Computed values

Formula  Symmetry  Case  Method  Remark  Result
wet-etch step in which aqueous F⁻ together with NH4⁺ breaks the Si-Ge bond of SiH(GeH3)2-GeH3 (cluster model for SiGe)  -  3 further explicit waters, etchant at 1 mol/L, its parts already together, associative path  ωB97M-V/SMD//B3LYP-D4  this method missed its lab check; ωB97M-V's barriers for Ge and SiGe are far above those from measured etch rates  contribution of the gas-phase electronic energy to Δ‡G at T = 25 °C 47.7 kJ/mol; solvation contribution to the Gibbs free energy of activation (implicit solvent, 25 °C) 1.5 kJ/mol; ΔZPE term of the free-energy barrier ΔG‡ at 25 °C -8.6 kJ/mol; thermal enthalpy correction to ΔG‡ (excluding ZPE) at 25 °C 1.8 kJ/mol; −TΔS‡ at 25 °C 50.8 kJ/mol
palladium cluster containing 6 atoms, supported on rhodium(111)  -  lowest heaped or upright form  DFT-PBEsol  -  min. d(Pd–Pd), intracluster 2.57 Å; nearest-neighbour distance to surface Rh 2.51 Å; q_B(cluster) -0.25 e; Σm_Hirshfeld over the cluster atoms (spin only) 0.0 μB; adhesion energy from a single-point free-cluster reference at the supported geometry (positive if bound) 12.20 eV
Ta(110) with 0.8 Br per nm² on its terrace  -  etch step *Ta + *Br → TaBr(g) (the Ta is an adatom, and takes Br from the terrace), 1.23 nm² cell  transition-state theory on r²SCAN+rVV10  not checked against measurements; a higher saddle may lie on the way; the products lie above the transition state  log10 of the rate constant for crossing the barrier (in s⁻¹) at 25 °C 5.3; log10 of the rate constant for crossing the barrier (in s⁻¹) at 250 °C 8.4; log10 of the rate constant for crossing the barrier (in s⁻¹) at 600 °C 10.0
α-cristobalite SiO2(101) slab bearing 4.9 single silanols (≡Si-OH) per square nanometer of surface  -  band of the O-H stretch of hydrogen-bonded OH bonded to Si (the higher in wavenumber of 2 such; one mode per cell) at the reacting site after the step Hf-O-H* + GaMe3 → Hf-O-GaMe2* + CH4 (earlier: HfCl4 binds at O-H and loses Cl as HCl, then H2O replaces the grafted group's Cl with OH, releasing HCl (three times)), 1.6 nm² cell  DFT-PBEsol  such values missed their lab check in r2SCAN+rVV10; the product may have lower forms  harmonic frequency ω 3156 cm^-1
individual W adatom on Pt(111) in the presence of 0.25 ML of coadsorbed S  -  -  r²SCAN+rVV10  the program warned about an electronic state; the added element's arrangement is assumed  nearest-neighbour distance to S at the preferred adsorption site 2.21 Å; z_ad − z_top(clean) at the lowest-energy site 0.21 Å; Bader charge at the preferred adsorption site 1.58 e; unsigned Hirshfeld spin moment of the adatom in its ground-state adsorption site 0.00 μB
H_i defect in amorphous In-Sn-Zn oxide, cation ratio In:Sn:Zn = 4:1:1  -  150-atom sample no. 4  HISS + transition-state theory with r²SCAN prefactors  a learned potential made the glass; the activation energy is too high, to judge by measurements on In-Ga-Zn oxides  log10 of the defect diffusion coefficient in cm²/s for charge state +1 at 100 °C -17.6; log10 of the defect diffusion coefficient in cm²/s for charge state +1 at 200 °C -14.2; log10 of the defect diffusion coefficient in cm²/s for charge state +1 at 300 °C -12.0; log10 of the defect diffusion coefficient in cm²/s for charge state +1 at 400 °C -10.5
K-for-Ti substitution in amorphous TiN  -  mean over sites  DFT (r2SCAN)  not checked against measurements; a learned potential made the glass; some hops end in hardly any well; sites were chosen for an easy hop of the host's atom  migration barrier into a neighboring Ti vacancy 0.71 eV
NbSi2  P6_222, hexagonal  Nb-site Cr  DFT (r2SCAN)  not checked against measurements  Cr impurity formation energy, referenced to bulk Cr and bulk Nb 1.58 eV
amorphous Al2O3 capacitor with TiN(001) electrodes and 5.2 excess O atoms per nm²  -  Al atom (bonded to 4 O at 1.73 to 1.98 Å; 2.1 Å from the defect's centre; 3.6 Å into the amorphous Al2O3 from the electrode's outer plane) at an O vacancy (2.1 Å into the amorphous Al2O3 from the electrode's outer plane) in a stack  r²SCAN ΔSCF  atoms' shifts narrowly missed their lab check; one small model of the interface; the stack has a lower, rebuilt form; the oxide's binding energies are probably too high  Al 2p XPS peak position in binding energy (E_F = 0, calibrated to one measured peak) 75.29 eV
baddeleyite-type HfO2  -  Al–Al defect pair (Al_Hf–Al_Hf), charge -1, spin 1/2, about C1 symmetry, nucleus: O with 1 Al at 1.95 Å and 2 Hf at 2.01 to 2.03 Å, 2.54 Å from the atom with the most spin  hybrid DFT (HSE06)  this charge is never the stable one  ¹⁷O isotropic hyperfine coupling constant -6.12 MHz; ¹⁷O anisotropic HFCC A_aniso (A∥ = A_iso + 2A_aniso) -6.10 MHz; eQV_zz/h at the ¹⁷O nucleus -0.78 MHz; EFG asymmetry parameter η 0.20; site spin magnetisation (Voronoi-cell integration) 0.033 electrons; spin-up minus spin-down s occupation in the atom's PAW sphere 0.001 electrons
monoclinic ZrO2  P2_1/c, monoclinic  Zr-site Pb, charge -1, spin 1/2, about C1 symmetry, nucleus: Zr with 7 O at 2.00 to 2.28 Å, 3.95 Å from the atom with the most spin  r²SCAN on HSE06 geometries  this charge is never the stable one; the isotropic part is numerically unsure by about 3 MHz; the isotropic part lacks core polarization; in a test radical the isotropic part was over 25% off the all-electron value  ⁹¹Zr isotropic hyperfine coupling constant -2.70 MHz
C diffusing along the Σ11 (332)[1-10] STGB of fcc Cu  -  -  DFT-PBEsol  the same calculation in r2SCAN missed its lab check  relative energy of substitutional C, referenced to the most stable C state there 0.96 eV; energy of interstitial C above the most favourable C configuration there 0.00 eV
hydroxylated wurtzite ZnO(0001) surface with 5.6 OH per nm² in bridge sites  -  Sn atom (in ClHOSn; bonded to O and Cl, and to 2 O of the surface) of the adsorbed product of the step O-SnCl3* + H2O → O-SnCl2(OH)* + HCl (earlier: SnCl4 binds at O-H and loses Cl as HCl), coverage 0.92 per nm²  r²SCAN on r²SCAN+rVV10 geometries  the slab has an unscreened polarization field; the product may have lower forms; less sure, as electrons probably drifted into a level that the hole pulls down  final-state partial charge on Sn from Bader analysis, including the charge of the core hole 2.49 e; adsorbate's uptake of Bader electrons in response to core ionisation (overstates the charge transfer) 0.43
gas-phase dissociative electron attachment e⁻ + MgH(NEt2) → Mg(NEt2) + H⁻  -  -  PBE0-D3(BJ)//ωB97X-D3(BJ)  not checked against measurements  thermochemical threshold at 0 K 2.25 eV
bare TiN(100)  -  surface Ti atom (bonded to 5 N and H; 0.1 Å below the adsorbate-free surface's top heavy atom; one of 2 alike) beside intact adsorbed SiH2, coverage 0.86 per nm²  r²SCAN+rVV10  -  distance from Ti to its nearest bonded N neighbour 2.05 Å; longest Ti–N bond 2.19 Å; bonded Ti–H distance 2.05 Å
MgZn7Se8  F-43m  interstitial Pt, an ordered alloy  r²SCAN with HSE06 band edges  a lower state may be missing  highest stable charge q 1 e; lower end of the stable charge-state range 0.00 e
α-Al2O3  R-3c  F on O's site next to Ge on Al's site, charge +1, spin 1/2, about C1 symmetry, nucleus: Ge with 5 O at 1.88 to 2.13 Å, part of the defect and with the most spin  hybrid DFT (HSE06)  this charge is never the stable one; the isotropic part lacks core polarization  ⁷³Ge Fermi contact hyperfine interaction -1261 MHz; anisotropic ⁷³Ge hyperfine coupling constant b (A∥ = a + 2b) -12.3 MHz
Ge4SeS3  P-1  Si on Se's site, an ordered alloy  hybrid DFT (HSE06)  not converged with the cell's size; a charge may not be stable  emission FWHM at 300 K for electron capture in charge state -1 0.29 eV
zincblende AlAs  -  Si–vacancy defect pair (Si_Al–Vac_Al), in its lowest form at each charge  DFT (r2SCAN)  not checked against measurements  lowest eigenvalue of the elastic dipole tensor in charge state -2, with the Fermi level at the VBM (positive for lattice expansion) -7.6 eV; elastic dipole tensor, middle principal component, q = -2, E_F at VBM, positive if the defect expands the lattice -7.0 eV; P_max(q = -2, E_F = E_VBM), largest eigenvalue of the elastic dipole tensor (positive = expansion) -6.2 eV
a shorted capacitor of polar (Pca21) Hf0.5Zr0.5O2 (001) between W(110) electrodes  -  8 cation planes thick, ordered alloy, bcc W strained to fit the film, abrupt single-domain model, polarization counted from cubic fluorite, with V in place of all the outermost cations and 1/2 O added for each outermost cation at its top interface, at the bottom electrode  PBEsol on r²SCAN+rVV10 geometries  the same calculation in r2SCAN+rVV10 missed its lab check; sensitive to spin; includes any change in the interface's bonding  n-type SBH difference between polarization states (away from minus toward the electrode) -0.39 eV
ZrO2 + 6.25 at.% Ga (cation basis), orthorhombic Pbca, antipolar, with 1.56% of O sites empty to balance the dopant charge  -  clamped to the polar phase's (001) plane at -1% biaxial strain, in its own lowest orientation, one quasi-random Zr30Ga2O63 cell  r²SCAN+rVV10  not checked against measurements  smallest pseudocubic lattice constant 5.000 Å; pseudocubic lattice parameter b_pc, with a_pc ≤ b_pc ≤ c_pc 5.103 Å; longest pseudocubic lattice parameter 5.208 Å
BAs  F-43m, cubic  P substituting for B at the B core of a 30° Shockley partial, Burgers vector 1/6⟨112⟩, line along ⟨110⟩, glide plane (111), core structure: glide set, with its core atoms paired along the line, one defect per 13.5 Å of line  DFT (r2SCAN)  not checked against measurements; includes the potential of a charged line, which depends on the cell  (+2/+1) transition level above the bulk valence band maximum for the defect at the dislocation core 0.56 eV
bare RuAl(110)  -  ordered monolayer of the thiol C4H10S (R-SH → RS* + ½ H2, R = butyl), 3.19 molecules per nm², 2 per cell  rev-vdW-DF2  not checked against measurements; r2SCAN+rVV10's magnetism here may be an artefact  energy of reaction per attached molecule starting from the unfunctionalised substrate and the gas (negative if downhill) -2.44 eV; area-normalized reaction energy with respect to the uncoated substrate and the vapor (negative values favorable) -7.8 eV/nm²; bare-substrate work function 4.94 eV
gas-phase dissociation S(NMe2)2 → S(NMe2) + NMe2  -  -  r²SCAN-D4//ωB97X-D3(BJ)  not checked against measurements  dissociation energy at 0 K 1.78 eV